First-principles data

Crystal  Space group  Case  Theory  Remark  Average nearest-neighbor outward relaxation at the defect site [Å]  Maximum host-atom displacement [Å]
TiAg3Zn12  P4/mmm  neutral Zn vacancy (site 1 of 5), 32-atom cell  r²SCAN  -  -0.051  0.079
rocksalt CeO  -  neutral O vacancy (V_O), 32-atom supercell  r²SCAN  -  0.025  0.025
CaYZn4  Immm  neutral Y vacancy, 24-atom cell  r²SCAN  -  -0.015  0.089
monoclinic C8HfTa7  P2/m, no. 10  neutral Hf antisite on the Ta site (Hf_Ta) (site 1 of 5), 32-atom supercell  r²SCAN  -  0.030  0.031
orthorhombic AlCuSe4Sn  Imma, no. 74  neutral Se vacancy (V_Se) (next to 2 Al, 1 Cu and 1 Sn), 28-atom supercell  r²SCAN  -  0.738  2.097
rhombohedral ordered Cd0.875Hg0.125S0.875Se0.125  R3m, no. 160  neutral Se antisite on the S site (Se_S) (site 3 of 7), 48-atom supercell  r²SCAN  -  0.086  0.088
cubic AlFe2Si  Pm-3m, no. 221  neutral Fe antisite on the Al site (Fe_Al) (8-fold site), 32-atom supercell  r²SCAN  -  -0.031  0.031
tetragonal ordered AuIn0.5Al1.5  P-4m2, no. 115  neutral Au antisite on the In site (Au_In), 24-atom supercell  r²SCAN  -  -0.041  0.112
tetragonal Co2CrGa  P4/mmm, no. 123  neutral Co vacancy (V_Co), 32-atom supercell  r²SCAN  -  -0.013  0.076
monoclinic NaSe8Ti5  C2/m, no. 12  neutral Se vacancy (V_Se) (site 3 of 4), 28-atom supercell  r²SCAN  -  0.094  0.627
tetragonal AlFe2Ti  P4/mmm, no. 123  neutral Ti vacancy (V_Ti), 32-atom supercell  r²SCAN  doubtful  -0.259  0.260
orthorhombic ordered Mg0.75Hg0.25S  Cmmm, no. 65  neutral Hg vacancy (V_Hg), 32-atom supercell  r²SCAN  -  0.043  0.086
tetragonal Bi4Ca2Ga  I4/mmm, no. 139  neutral Ga antisite on the Bi site (Ga_Bi), 28-atom supercell  r²SCAN  -  -0.085  0.360
tetragonal SbScSr  I4/mmm, no. 139  neutral Sb vacancy (V_Sb), 30-atom supercell  r²SCAN  -  0.001  0.066
rhombohedral Bi2CaO6Zr  R3, no. 146  neutral O vacancy (V_O) (4-fold site), 30-atom supercell  HSE06  -  0.010  0.397
tetragonal Ag3AlSn4Sr2  P-4m2, no. 115  neutral Ag vacancy (V_Ag) (5-fold site), 30-atom supercell  r²SCAN  -  -0.133  0.241